DFT results

Task: estimate the r2SCAN, of the electrons alone, at long wavelengths result for defect chalcopyrite HgIn2Te4.
Answer: n_max − n_min 0.030 and refractive index 3.117

Task: estimate the r2SCANh, of the electrons alone, at long wavelengths result for Tl3TaO4 (Imm2).
Answer: n_max − n_min 0.031 and refractive index 2.106

Q: What does r2SCANh, of the electrons alone, at long wavelengths give for Bi4Ti3O12 (Pc)?
A: The n_max − n_min is 0.085 and the refractive index is 2.420.
Measurements on Bi4Ti3O12 (phase not stated) find a refractive index of 2.59 (single crystal).

Q: What does r2SCANh, of the electrons alone, at long wavelengths give for CuHg2BS4 (I-42m)?
A: The n_max − n_min is 0.112 and the refractive index is 2.822.

Task: estimate the r2SCANh, of the electrons alone, at long wavelengths result for ZrSnO4 (Cmmm).
Answer: n_max − n_min 0.139 and refractive index 2.028

Task: estimate the r2SCAN, of the electrons alone, at long wavelengths result for Ca2BiScO6 (P2_1/c).
Answer: n_max − n_min 0.023 and refractive index 2.107

Task: estimate the HSE06, of the electrons alone, at long wavelengths result for M'-YTaO4.
Answer: n_max − n_min 0.083 and refractive index 2.017

Task: estimate the HSE06, of the electrons alone, at long wavelengths result for RaSrTi2O6 (I4mm).
Answer: n_max − n_min 0.116 and refractive index 2.184

Q: What does r2SCANh, of the electrons alone, at long wavelengths give for thortveitite-type Cd2As2O7?
A: The n_max − n_min is 0.041 and the refractive index is 1.803.

Task: estimate the HSE06, of the electrons alone, at long wavelengths result for Sm3GaO6 (Cmc2_1).
Answer: n_max − n_min 0.031 and refractive index 1.937

Task: estimate the HSE06+D3, of the electrons alone, at long wavelengths result for CdAlSbTe (R3m).
Answer: n_max − n_min 0.052 and refractive index 2.914

Q: What does r2SCANh, of the electrons alone, at long wavelengths give for BaNb6O16 (Amm2)?
A: The n_max − n_min is 0.338 and the refractive index is 2.318.

Task: estimate the r2SCAN, of the electrons alone, at long wavelengths result for Sr4GaON3 (Pbca).
Answer: n_max − n_min 0.030 and refractive index 2.283

Q: What does r2SCANh, of the electrons alone, at long wavelengths give for BaTiO3 (Amm2)?
A: The n_max − n_min is 0.128 and the refractive index is 2.227.
In experiments on it, the size of the birefringence is 0.115 (orthorhombic, single crystal, 273 K, n_a - n_b, orthorhombic axes, a polar) and the refractive index is 2.395 (orthorhombic, at 589 nm, least principal value).

Q: What does r2SCANh, of the electrons alone, at long wavelengths give for GaSbO4 (Cmmm)?
A: The n_max − n_min is 0.135 and the refractive index is 1.967.

Q: What does HSEsol, of the electrons alone, at long wavelengths give for LiGaSn2Se6 (Cc)?
A: The n_max − n_min is 0.104 and the refractive index is 2.376.

Task: estimate the r2SCAN, of the electrons alone, at long wavelengths result for rutile-type ZrO2 (P4_2/mnm).
Answer: n_max − n_min 0.130 and refractive index 2.161
When ZrO2 (baddeleyite, P21/c) is measured, the size of the birefringence is 0.07 (greatest minus least index). When ZrO2 (phase not stated) is measured, the refractive index is 2.13.

Task: estimate the r2SCAN, of the electrons alone, at long wavelengths result for Zn3BeS4 (I-42m).
Answer: n_max − n_min 0.007 and refractive index 2.308

Q: What does HSE06, on the structure from r2SCAN+U, of the electrons alone, at long wavelengths give for LaMo2O6 (P2_1)?
A: The n_max − n_min is 0.437 and the refractive index is 2.265.

Task: estimate the r2SCAN, of the electrons alone, at long wavelengths result for SrZrSi2O7 (P2_1/c).
Answer: n_max − n_min 0.009 and refractive index 1.757

Task: estimate the r2SCAN, of the electrons alone, at long wavelengths result for Al3BN4 (Pmn21).
Answer: n_max − n_min 0.033 and refractive index 2.097

Q: What does HSE06, on the structure from r2SCAN+U, of the electrons alone, at long wavelengths give for CuNiMnO4 (Imma)?
A: The n_max − n_min is 0.453 and the refractive index is 2.429.

Q: What does HSEsol, of the electrons alone, at long wavelengths give for B4 ZnO?
A: The n_max − n_min is 0.015 and the refractive index is 1.943.
When it is measured, the size of the birefringence is 0.016 (zincite, at 589 nm, natural crystal, 99.63% ZnO) and the refractive index is 2.029 (wurtzite, one of two listed values).

Q: What does r2SCAN, of the electrons alone, at long wavelengths give for pyrochlore Cd2Nb2O7?
A: The n_max − n_min is 0.000 and the refractive index is 2.416.